Computed values

- Si(110) surface with each topmost Si atom bonded to one H atom, etch step (*Si)(*SiH)2SiH + CF2(g) → (*Si)(*SiH)SiH-CF2-*SiH (CF2 inserting into the Si-Si chain bond), cell area 1.25 nm²: rev-vdW-DF2//r2SCAN+rVV10 (remark: r2SCAN+rVV10 missed its lab check on barriers) reaction barrier measured from the adsorbed initial state 0.30 eV, TS energy relative to isolated reactants 0.15 eV, Ea,rev 1.63 eV, overall activation energy (maximum energy increase from any state to any subsequent state) 0.30 eV
- amorphous SiO2 film surface with an areal OH density of 4.1/nm², reaction O-H* + RuCp2 → O-Ru(C5H5)* + CpH (RuCp2 = bis(cyclopentadienyl)ruthenium), surface cell area 1.45 nm²: HSE06-D3(BJ)//r2SCAN+rVV10 (remark: r2SCAN+rVV10 missed its lab check on barriers; one patch of a glass that a learned potential made; the adsorbed and transition states count from slightly different forms of the surface; the reference surface relaxed to a lower form; the slab has a lower form) energy barrier with respect to the adsorbed state 1.84 eV